DFT results

At the r2SCAN level, monoclinic La3Au8Ge3 in C2/m, monoclinic shows a free-carrier plasma frequency of 3.34 eV, a root-mean-square Fermi velocity of 4.92 ×10⁵ m/s, a figure of merit ρ0λ of 23.1 ×10⁻¹⁶ Ω m², a lowest plasma frequency ωp of 2.86 eV, a largest intraband plasma frequency of 3.75 eV and a product of bulk resistivity and mean free path (ρ0λ) along the optimal axis of 18.1 ×10⁻¹⁶ Ω m².
At the r2SCAN level, tetragonal HfZr2Ga in P4/mmm, tetragonal shows a magnitude of the Zr quadrupole coupling constant of 6.63 MHz, a highest nuclear quadrupole resonance frequency of zirconium of 1.97 MHz, an electric field gradient Vzz at Ga of -0.59 ×10²¹ V/m², an EFG asymmetry (Ga) of 0.00, a magnitude of the Ga quadrupole coupling constant of 2.45 MHz and a highest nuclear quadrupole resonance frequency of gallium of 1.23 MHz.
According to r2SCAN+U, triclinic Ca2FeWO6 in P1, triclinic has a magnitude of the Fe spin magnetic moment with spin-orbit coupling of 3.42 μ_B.
At the r2SCAN level, AgAl3As2Se2 in P-4m2 shows a splitting of the top two valence bands of 0.00 eV.
At the r2SCAN with spin–orbit coupling level, Na2CaMgF6 in P21/c shows an energy separation of the spin-split valence bands of 0.00 meV, a VB spin-splitting coefficient α of 0.00 eV Å, a spin splitting of the conduction band of 0.00 meV and a k-linear conduction-band spin-splitting coefficient of 0.00 eV Å.
According to r2SCAN, TaMo3 in Cmmm has a L* of 80, an a* value of 2, a yellowness (b*) of -2 and a colour coordinate C* (CIELAB) of 3.
According to r2SCAN, tetragonal TiFePt14 in P4/mmm, tetragonal has an average volume of titanium atoms by Bader partitioning of 8.5 Å^3, an average volume of iron atoms by Bader partitioning of 9.4 Å^3 and an average volume of platinum atoms by Bader partitioning of 16.0 Å^3.
According to r2SCAN, tetragonal IrPd12Pt3 in P4/mmm, tetragonal has an average Bader charge of Ir of -0.06 e, an average Bader charge of Pd of 0.06 e and an average Bader charge of Pt of -0.24 e.